{"compound": "La₃Y₃TaNbS₁₄", "space_group": "P1, no. 1", "method": "PBE", "remark": "doubtful", "electron effective mass [m_e]": 1.36}